Computed values

| Compound | Space group | Case | Theory | Remark | Result |
|---|---|---|---|---|---|
| MgZrIrAl | F-43m | Ta substituting for Zr, 1 in 8 | MS1 | doubtful: the moment doesn't fit the electron count, so bands are partly filled on this k-mesh | calculated largest energy gap near the Fermi level 0.859 eV; calculated energy separation between the highest filled and lowest empty states 0.000 eV |
| orthorhombic Pb5SSe2Te2 | Fmm2 | substitutional Sb impurity at the Te site (site 1 of 2), substitution level 1/6 | SCAN | - | calculated largest energy gap near the Fermi level 0.328 eV; calculated energy separation between the highest filled and lowest empty states 0.000 eV |
| RuPdGa2 | - | (110)-oriented slab, with a thickness of about 9 Å | rev-vdW-DF2 | - | average DOS within approximately ±0.2 eV of the Fermi level 0.487 states/eV per atom |
| monoclinic FeCu2Co2Pt4 | Cm | - | EAM (force field) | - | V/N 12.6 Å^3/atom |
| EuHg3 | - | (0001)-oriented slab, with a thickness of about 8 Å | GGA-PBEsol | not the ground state | magnetization M 1.84 μB/atom |
| trigonal CaMg8Y3 | P3m1 | - | BLYP | - | average DOS within approximately ±0.4 eV of the Fermi level 1.000 states/eV per atom |
| triclinic ordered Sn0.5Ge0.5Se2 | P1 | substitutional Sb impurity at the Se site (site 3 of 4), substitution level 1/24 | LDA | doubtful | substitution energy 0.80 eV |
| (11-20) rhombohedral NiAgCu2 surface | R3m | thickness t = 7.9 Å | HISS | - | magnetization M 0.24 μB/atom |
| tetragonal TiV2MoO10 | P4 | neutral vacancy on the O sublattice (next to 1 Mo), 28-site supercell, all Δμ = 0 relative to the elemental phases | HSE06 | doubtful: it includes the strain energy of another functional's geometry | defect formation enthalpy ΔHf 3.55 eV |
| (100) monoclinic Sc2Cr2CSi2 surface | C2/m | thickness t = 8.5 Å | PBEsol+DMFT | - | largest screened d-shell local moment in the paramagnetic phase 3.572 μ_B; maximum equal-time d-shell moment 3.787 μ_B |
| tetragonal Nb6VPd | I4/mmm | substitutional Ni impurity at the Pd site, substitution level 1/4 | MACE-MPA-0 (machine-learned potential) | - | substitution energy 0.33 eV |
| MgSc2Ir | P4/mmm | (110) surface, 4.4 Å film | GGA-PBEsol | - | calculated VBM–CBM gap 0.00 eV |
| (010) monoclinic GaAl4P4As surface | Cm | thickness t = 3.9 Å | LAK | - | ionization potential (IP) 6.20 eV |
| tetragonal WCu5PtNi | I4mm | - | r²SCAN | doubtful: it includes the strain energy of another functional's geometry | energy of mixing ΔE_mix (reference states: WPt6Ni and WCu6Ni, both in space group P4/mmm) -12.69 meV per atom |
| Cd3ZnS4 | Cc | neutral S vacancy (site 4 of 4), 32-atom cell | HSE06 | - | calculated largest energy gap near the Fermi level 2.425 eV; calculated energy separation between the highest filled and lowest empty states 2.425 eV |
| (111) cubic Tl2ReCl6 surface | Fm-3m | thickness t = 5.6 Å | HSE06 | not the ground state | maximum spin magnetic moment on a single atom 2.104 μ_B |
| monoclinic Sc4As2SeS | P2/m | neutral vacancy on the As sublattice (site 1 of 2), 32-site supercell, all Δμ = 0 relative to the elemental phases | BEEF-vdW | doubtful: it includes the strain energy of another functional's geometry | defect formation enthalpy ΔHf 3.26 eV |
| cadmium iodide | - | neutral vacancy on the I sublattice in a sheet, 36-atom simulation cell | HSE06 | - | workfunction 3.71 eV |
| monoclinic ordered PdTe1.5Se0.5 | P21 | - | r2SCAN+rVV10 | - | lattice parameter a 6.523 angstrom; length of lattice vector b 6.531 angstrom; unit cell dimension c 6.564 angstrom |
| tetragonal SrMgAl3 | I-4m2 | neutral vacancy on the Mg sublattice, 45-atom simulation cell | r²SCAN | - | average DOS within approximately ±0.4 eV of the Fermi level 0.296 states/eV per atom |
| cubic PdAl | P213 | substitutional Na impurity at the Pd site, substitution level 1/16 | TM | - | average DOS within approximately ±0.4 eV of the Fermi level 0.252 states/eV per atom |
| orthorhombic K3AgH4 | Imm2 | - | EV93 | - | median photon energy of the optical transitions 5.393 eV |
| orthorhombic PbTe2 | Pnnm | - | GGA-PBEsol | - | V/N 37.9 Å^3/atom |
| tetragonal TaRu2RhAl2 | P4mm | neutral vacancy on the Rh sublattice (site 1 of 2), 48-site supercell, all Δμ = 0 relative to the elemental phases | r²SCAN | - | defect formation enthalpy ΔHf 2.85 eV |
| trigonal BaIrAlO6 | P312 | - | GGA-PBEsol | - | E_f -1.84 eV/atom |
| tavorite VPO4F | - | substitutional Ti impurity at the vanadium site, substitution level 1/4 | HSE06 | - | calculated energy separation between the highest filled and lowest empty states 2.880 eV; net magnetic moment of the simulation cell (spin only) 3 μ_B; maximum spin magnetic moment on a single atom 0.996 μ_B |
| monoclinic Y3Co2Al9 | C2/m | - | GGA-PBEsol | doubtful: it relaxed to a cell whose proportions differ from the given one's by over 8% | average DOS within approximately ±0.4 eV of the Fermi level 0.426 states/eV per atom |
| (010) orthorhombic MgVO3 surface | Cmcm | thickness t = 15.2 Å | PET-OMat-S+D3(BJ) (machine-learned potential) | - | γ_surf 0.99 J m-2 |
| (110) cubic Cs2ScAgF6 surface | Fm-3m | thickness t = 12.6 Å | GGA-PBEsol | - | ionization potential (IP) 6.04 eV |
| orthorhombic ZrNi5Pt3 | Imm2 | - | EAM (force field) | - | V/N 13.1 Å^3/atom |
| (110) tetragonal V2Pt surface | I4/mmm | thickness t = 9.3 Å | r²SCAN | - | average DOS within approximately ±0.2 eV of the Fermi level 1.226 states/eV per atom |
| rhombohedral MgAl2Se4 | R-3m | two-dimensional structure, layer count 2 | r2SCAN+D3(BJ) | - | effective mass of electrons 0.18 m_0 |